Computed values

| compound | symmetry | system | experimental value | method | remark | result |
|---|---|---|---|---|---|---|
| Ru2NiAl3(1 1 0) surface | P4/mmm, No. 123 | film 8.4 angstroms in thickness | - | r2SCAN+rVV10 | - | electronic density of states near the Fermi level (within about 0.2 eV) 0.699 states/eV per atom |
| CaAuIn(1 0 0) surface | Pnma, No. 62 | film 3.6 angstroms in thickness | - | HSE12 | - | vacuum work function 2.9 eV |
| Pt4Ag | - | (101)-oriented slab, thickness ≈ 10 Å, indexed as {531} in the underlying cubic cell, Ni substituted for the outermost Pt | - | PBEsol | - | ⟨dNN⟩ 2.551 angstrom; thickness between the outermost atoms 8.351 angstrom; distance from a substituted site to the nearest host atom in the film 2.421 angstrom |
| MgZr2In | I4/mmm | - | - | PET-OMat-S (machine-learned potential) | - | formation enthalpy -0.2 eV per atom |
| La4CoTe2(1 0 0) surface | I4/mmm, No. 139 | film 12.1 angstroms in thickness | - | PBEsol | - | surface formation energy 0.6 J/m^2 |
| wurtzite GaAs | P63mc | - | GaAs (F-43m): band gap = 1.42 eV (300 K) | HSE06 | - | computed largest energy gap near the Fermi level 1.453 eV; computed HOMO-LUMO energy gap ΔEHL 1.453 eV |
| PuMn2Si2 | I4/mmm, No. 139 | - | - | OFR2 | - | magnetic moment per atom 1.7 Bohr magnetons per atom |
| La3GeN | - | (100) film, about 10 Å thick (on the ordered crystal's own axes), with Lu for the outermost La | - | r2SCAN | - | electronic density of states near the Fermi level (within about 0.2 eV) 0.626 states/eV per atom |
| CrCu8(1 0 0) surface | I4/mmm, No. 139 | film 7.6 angstroms in thickness | - | r2SCAN | - | surface formation energy 1.8 J/m^2 |
| V4Ru4Ir5(1 0 0) surface | I4/m, No. 87 | film 14.5 angstroms in thickness | - | HSE12s | - | vacuum work function 4.6 eV |
| NaAsS2(0 0 1) surface | C2/c, No. 15 | film 13.7 angstroms in thickness | - | PBEsol | - | electron affinity χ 4.2 eV |
| Sc6Zr2O | C2/m | (100) surface, 5.8 Å film | - | PBEsol | - | electronic density of states near the Fermi level (within about 0.2 eV) 1.116 states/eV per atom |
| strontium selenite (SrSeO3) | Pnma, No. 62 | (1 0 0)-oriented surface, film 12.5 angstroms in thickness | - | r2SCAN | - | surface formation energy 0.3 J/m^2 |
| Ir4CuPd3 | C222, No. 21 | - | - | r2SCAN | - | computed band-gap energy 0.0 eV |
| Zr8Au(0 0 1) surface | I4/mmm, No. 139 | film 6.3 angstroms in thickness | - | r2SCAN+SOC | doubtful | electronic density of states near the Fermi level (within about 0.2 eV) 1.260 states/eV per atom |
| Hf2ZrTiPt4S16 | C2/m, No. 12 | - | - | optB88-vdW | - | computed band-gap energy 0.6 eV |
| BaCa2Au2 | I4/mmm | - | - | r2SCAN+SOC | - | electronic density of states near the Fermi level (within about 0.4 eV) 0.665 states/eV per atom |
| CsCuSe4 | P212121 | neutral Se vacancy (next to 1 Cu and 1 Se), 48-atom cell, from the pure elements | - | MACE-MPA-0 (machine-learned potential) | - | formation energy 0.6 eV |
| WPd2Ag | P4/mmm | neutral Pd vacancy, 32-atom cell, from the pure elements | - | r2SCAN | - | formation energy 2.1 eV |
| BaSrPt2Te2 | Imm2, No. 44 | - | - | PET-MAD-S 1.6+D3(BJ) (machine-learned potential) | - | atomic volume 27 Å^3/atom |
| RuCo3Cu2 | Amm2 | - | - | PBEsol | - | electronic density of states near the Fermi level (within about 0.4 eV) 1.069 states/eV per atom; spin polarization near EF -22.19 %; largest on-site spin moment 1.474 μB |
| Ba5Ga2Al3Sn | P-6m2, No. 187 | neutral gallium-on-tin antisite, vs. pure elements, 44 atoms/cell | - | HSE06 | doubtful: it includes the strain energy of another functional's geometry | formation energy 1.5 eV |
| perite (PbBiO2Cl) | - | (1 1 0)-oriented surface, film 10.2 angstroms in thickness | - | r2SCAN | - | E_vac − E_VBM 5.5 eV |
| RbNaSe | P4/nmm | (100) surface, 7.2 Å film | - | HSEsol | - | computed band-gap energy 2.3 eV |